{"formula": "rhombohedral Cs2Mn3ScF12", "sg": "R-3m, #166", "xc": "HSE06", "calculated gap of one spin [eV]": 8.96}
{"formula": "hexagonal K6MgS4", "sg": "P63mc, #186", "xc": "r²SCAN+rVV10", "mean Bader charge (K) [e]": 0.78, "mean Bader charge (Mg) [e]": 1.65, "mean Bader charge (S) [e]": -1.59}
{"formula": "monoclinic CsCu2I2Cl", "sg": "P21/m, #11", "xc": "r²SCAN+rVV10", "mean Bader charge (Cs) [e]": 0.84, "mean Bader charge (Cu) [e]": 0.41, "mean Bader charge (I) [e]": -0.46, "mean Bader charge (Cl) [e]": -0.73}
{"formula": "tetragonal LaPt2Si2", "sg": "P4/nmm, #129", "xc": "r2SCAN", "energy of formation [eV/atom]": -1.19}
{"formula": "monoclinic Rb3Tm2ScTe6", "sg": "C2/m, #12", "xc": "r²SCAN+rVV10 shifted to the HSE06 gap", "refractive index at 589 nm (perpendicular to the ab plane)": 2.57, "refractive index at 589 nm (along b)": 2.87, "refractive index at 589 nm (along a)": 2.87}
{"formula": "hexagonal CrPd5", "sg": "P-62m, #189", "xc": "r2SCAN", "mean Bader basin volume (Cr) [Å³]": 10.8, "mean Bader basin volume (Pd) [Å³]": 15.7}
{"formula": "tetragonal LaPdGa6", "sg": "P4/mmm, #123", "xc": "r2SCAN", "shear modulus [GPa]": 29.8, "Young's modulus [GPa]": 80.2, "Poisson ratio": 0.35, "density [g/cm³]": 7.25, "hydrostatic bulk modulus [GPa]": 86.6, "universal anisotropy index": 0.19}
{"formula": "monoclinic Cs3ScS3", "sg": "C2/m, #12", "xc": "r²SCAN+rVV10", "calculated least direct gap [eV]": 2.82}
{"formula": "ScZr3Nb", "sg": "P-1", "xc": "r2SCAN", "field gradient Vzz (Sc) [×10²¹ V/m²]": -1.07, "field gradient's asymmetry (Sc)": 0.77, "quadrupole coupling size (Sc) [MHz]": 5.68, "highest NQR line (Sc) [MHz]": 1.14, "field gradient Vzz (Nb) [×10²¹ V/m²]": -5.37, "field gradient's asymmetry (Nb)": 0.04}
{"formula": "RbH2PO3", "sg": "P21/c", "xc": "r2SCAN", "r2SCAN gap without the coupling [eV]": 7.08}
{"formula": "monoclinic Zn2GaAl2", "sg": "C2/m, #12", "xc": "r2SCAN", "plasma frequency [eV]": 9.84, "rms Fermi velocity [×10⁵ m/s]": 12.9, "resistivity times mean free path [×10⁻¹⁶ Ω m²]": 6.97, "lowest plasma frequency [eV]": 8.65, "highest plasma frequency [eV]": 10.69, "resistivity times mean free path along best axis [×10⁻¹⁶ Ω m²]": 6.19}
{"formula": "cubic RuSe2", "sg": "Pa-3, #205", "xc": "r2SCAN", "nearest neighbours (Se–Se) [Å]": 2.48, "nearest neighbours (Ru–Se) [Å]": 2.49}
{"formula": "CeSiBO5", "sg": "P31", "xc": "HSE06", "calculated band gap [eV]": 4.69}
{"formula": "trigonal Cs3Li2PuBr9", "sg": "P-3m1, #164", "xc": "HSE06", "calculated least direct gap [eV]": 1.41}
{"formula": "SrCoRuAs2", "sg": "I-4m2", "xc": "r2SCAN", "colour CIELAB (L*)": 73, "colour CIELAB (a*)": -1, "colour CIELAB (b*)": 9, "colour CIELAB (C*)": 9}
{"formula": "hexagonal MgZr2Zn6", "sg": "P6/mmm, #191", "xc": "r2SCAN", "unscreened plasma energy of free electrons [eV]": 3.78, "least unscreened plasma energy over polarisations [eV]": 3.29, "lowest plasmon [eV]": 14.84, "plasmonic quality −ε1/ε2 at 633 nm": 0.09, "sunlight absorbed by an opaque piece [%]": 41, "daylight through a 10 nm film [%]": 25}